First-principles data

Calculations on the band of the O-H stretch of weakly hydrogen-bonded OH bonded to La and Si (mixed with the O-H stretch of weakly hydrogen-bonded OH bonded to Si; one mode per cell) at the reacting site after the step La-O-H* + Hf(NMe2)4 → La-O-Hf(NMe2)3* + HNMe2 (earlier: LaCp3 binds at O-H and loses Cp as CpH, then H2O replaces the grafted group's Cp with OH, releasing CpH (twice)) on hydroxylated (101) face of α-cristobalite SiO2 with 4.9 OH nm⁻² present as single silanols (1.6 nm² supercell) with r2SCAN+rVV10 (remark: not checked against measurements; other bonds also changed, which the equation doesn't show; the product may have lower forms) yield an infrared intensity I_⊥ (per cell, field perpendicular to the surface plane) of 1.4 km/mol.

With rev-vdW-DF2, we obtain for the band of the symmetric C-H stretch of CH3 bonded to Pt (3 modes per cell) at the reacting site after the step Pt(MeCp)Me3 → C9H15Pt* + H* (Pt(MeCp)Me3 dissociates at a C-H bond of the ring's methyl) on Ru(0001), with a quarter layer of O in hcp hollows (2×2) (1.0 nm² cell) (remark: not checked against measurements; the product may have lower forms) an infrared intensity I_⊥ (per cell, field perpendicular to the surface plane) of 26 km/mol.

With PBEsol, we obtain for the band of the scissor of NH2 bonded to Hf (mixed with the scissor of NH2 bonded to Al; 3 modes per cell) at the reacting site before the step N-H* + N-Hf(NH2)3* → (N)2Hf(NH2)2* + NH3 (earlier: HfCl4 binds at N-H and loses Cl as HCl, then NH3 replaces the grafted group's Cl with NH2, releasing HCl (three times)) on NH2/H-terminated AlN(10-10) (one NH2 on each surface Al, one H on each surface N) (0.9 nm² supercell) (remark: not checked against measurements; another conformer than in r2SCAN+rVV10) an infrared intensity I_⊥ (per cell, field perpendicular to the surface plane) of 22 km/mol.

With r2SCAN+rVV10, we obtain for the band of the antisymmetric C-H stretch of CH3 bonded to N (3 modes per cell) at the reacting site after the step SiMe3(NMe2) → SiMe3* + NMe2* on O-covered W(110) (2×1, 0.5 ML, threefold hollows) (1.1 nm² supercell) (remark: not checked against measurements; the product may have lower forms) an infrared intensity I_⊥ (per cell, field perpendicular to the surface plane) of 6.5 km/mol.